Na3Ba3As2Bi (space group P-62m) by r2SCAN -> calculated E_gap 1.20 eV
beta-Y2Si2O7 (space group C2/m), Ta substituting for Y, 1 in 6 by r²SCAN+rVV10 -> total spin magnetic moment of the cell 2 μB, maximum spin magnetic moment on a single atom 1.006 μB